First-principles data

crystal, space group, case, theory, remark, result
"amorphous mixed oxide of indium, gallium and zinc in the atomic proportions 2:2:1", -, "Ga atom (bonded to 4 O; 3.71 Å from the defect) at interstitial H (charge -1; as H on metal; nearest metals In at 1.7 Å, Ga at 2.5 Å, Ga at 2.6 Å, Ga at 3.3 Å and Ga at 3.3 Å)", LAK on r²SCAN geometries, such values missed their lab check; a learned potential made the glass; the structure isn't a minimum in HSE06; usually not the lowest form at this charge, C_Q(⁷¹Ga) -21.2 MHz
parallel-stacked BN bilayer with the top-layer anions directly above the bottom-layer cations, -, "ε_xx = ε_yy = +1%, atomic planes listed from the bottom, A/B/C for anions and a/b/c for cations", rev-vdW-DF2, not checked against measurements; sensitive to the choice of valence shells, d_int (distance between the layers' facing atomic planes) 3.284 angstrom
"β-Si3N4(0001) with surface densities of 6.0 nm⁻² NH2 and 6.0 nm⁻² NH, following replacement of 2.0 nm⁻² NH2 with F", -, 1.50 nm² surface cell, r²SCAN+rVV10, from a provisional projection, "initial-state average ICOHP of the back bonds to N left unbroken, for surface Si that gains 1 added F neighbours -8.21 eV; mean ICOHP of the intact Si–N back bonds after modification, for surface Si bonded to 1 added F -8.45 eV"
"iPrOH adsorbed on bare Si(100), with buckled dimers (p(2×2))", -, "molecular adsorbate, areal density 0.85 nm⁻²", RPBE-D3//r²SCAN+rVV10, the same calculation in r2SCAN+rVV10 missed its lab check, adsorption energy E_ads (negative = exothermic) -1.02 eV
cubic TiC (titanium monocarbide), #225, "N randomly substituted for C, concentration 24% on the carbon sublattice, 12.0 per 100 sites overall", GGA-PBEsol, -, DOS at E_F 0.22 states/(eV atom)
aqueous [TiF3(H2O)3]⁺, -, "octahedral, singlet", ωB97M-V/SMD//B3LYP-D4 with 12 explicit outer waters, -, total charge on the outer waters from IAO population analysis 0.53 e
amorphous SiO2 with 4.1 OH per nm², -, "reaction Ru(chd)(CO)3 → Ru(chd)(CO)2* + CO (Ru(chd)(CO)3 = tricarbonyl(1,3-cyclohexadiene)ruthenium) at a full inhibitor layer of (dimethylamino)trimethylsilane (bound by SiMe3(NMe2) + H* → SiC3H9* + C2H7N; 2.8 per nm²), 1.45 nm² cell, gas at 10 Pa", transition-state theory on r²SCAN+rVV10, "not checked against measurements; from a constrained structure, not a true saddle; one patch of a glass that a learned potential made; the slab has a lower form; with estimated vibrations", Arrhenius activation energy of the reaction from the adsorbed state at 250 °C 2.16 eV; log10 of the frequency factor for reaction of the adsorbed molecule in s⁻¹ at 250 °C 13.9; log10 of the forward rate constant from the adsorbed state (s⁻¹) at 250 °C -6.9; log10 of the reaction probability per surface collision at 250 °C -20.7
surface step cyclo[CH(SiCl3)CHCHCHCH]* → (Cp)* + SiCl3* on the Si-terminated C54-TiSi2(111) surface, -, -, r²SCAN+rVV10//rev-vdW-DF2, "the same calculation in rev-vdW-DF2 missed its lab check; a lower path, on which other bonds change too, may exist", activation energy (E_a) relative to the adsorbed reactant state 1.25 eV; transition-state energy referenced to the vapour-phase reactant 0.46 eV
an O vacancy in amorphous In-Ga oxide (In:Ga = 3:1), -, 180-atom sample no. 2, HSE06 (relaxed in HSE06) + transition-state theory with r²SCAN prefactors, a learned potential made the glass; not checked against measurements, "log10 D (cm²/s) at 100 °C, q = +2 -23.8; log10 D (cm²/s) at 200 °C, q = +2 -18.9; log10 D (cm²/s) at 300 °C, q = +2 -15.7; log10 D (cm²/s) at 400 °C, q = +2 -13.5"
Si(001) surface covered with SiO2, -, "Si dangling bond (backed by three Si, a centre of the Pb family) near the interface, 0.9 Å into the Si from interface 1, total charge +1, reaction: Si-H + H on an anion → bare Si + H2", HSE, one path at one site in one model; the H2 is bound to the site; may include a change elsewhere in the stack; the reactants have a lower arrangement; this method missed its lab check, forward reaction barrier 0.98 eV; reaction energy 0.50 eV
clean (-111) face of HfO2 in the monoclinic phase, -, "N atom (bonded to H and 2 Si, and to Hf of the surface) of intact adsorbed SiMe3(NHSiMe3), θ = 0.76 nm⁻²", r²SCAN on r²SCAN+rVV10 geometries, "at best metastable, as a reacted form is lower", ground-state partial charge on N from Bader analysis -1.97 e; q_Bader(N) with the core hole (hole charge included) -1.58 e; Bader electron gain ΔN of the adsorbate in response to core ionization (overestimates the transferred charge) 0.16
the gas-phase dissociative ionization e⁻ + InH3(NHMe2) → InH2(NHMe2)⁺ + H + 2 e⁻, -, -, r²SCAN-D4//ωB97X-D3(BJ), not checked against measurements, reaction threshold energy from thermochemistry at 0 K 8.61 eV
hydroxylated m-ZrO2(-111) with 4.5 × 10¹⁴ bridging OH/cm², -, "reaction [C6H6N]* + MoCl5 → Cl* + [C6H6N]MoCl4* at a full inhibitor layer of aniline (bound by aniline + OH* → C6H6N* + H2O; 2.3 per nm²), 10 Pa gas pressure, 1.33 nm² cell", transition-state theory on optB88-vdW//r²SCAN+rVV10, "not checked against measurements; from a constrained structure, not a true saddle; in the adsorbed product the ligand only bridges to the surface; the product can fall back, so it assumes a further step that takes 1 s; with estimated vibrations", "log10 of the net turnover frequency in s⁻¹ at 250 °C, neglecting competing reactions -0.4; log10 of the net turnover frequency in s⁻¹ at 400 °C, neglecting competing reactions -0.7; log10 of the net turnover frequency in s⁻¹ at 550 °C, neglecting competing reactions -2.8"
Al(Me-amd)(C2H5)2 adsorbed on Al-terminated θ-CuAl2(001), -, "Me-amd: N,N'-dimethylacetamidinate", rev-vdW-DF2, this method missed its lab check on binding energies, free energy of adsorption with harmonic vibrational contributions at 200 °C and 10 Pa -0.04 eV; free energy of adsorption with harmonic vibrational contributions at 300 °C and 10 Pa 0.32 eV; free energy of adsorption with harmonic vibrational contributions at 400 °C and 10 Pa 0.68 eV
amorphous Al2O3 with 7.2 OH groups/nm², -, "C atom (bonded to 3 H and N) of intact adsorbed MeNH2, θ = 0.90 nm⁻²", r²SCAN ΔSCF on r²SCAN+rVV10 geometries, "one small patch, and a learned potential made the glass; the surface is metastable, as it has a lower form", "E_B(C 1s) (adsorbate-free surface E_vac = 0, calibrated to one experimental line) 291.80 eV"
HF-induced B–O bond rupture in aqueous solution for the borosilicate glass model B(OH)2-OSi(OH)3, -, "3 additional explicit water molecules, 1 M etchant, associative pathway, not the lowest path found", ωB97M-V/C-PCM//B3LYP-D4, this method missed its lab check, ΔG‡ at 25 °C (maximum rise in G from the reactants or any prior minimum) 50.1 kJ mol⁻¹